Simulation summary

With r2SCAN+rVV10, we obtain for Zn2In3Sn2N7 [P3] a net magnetization of 0.0 μB/atom.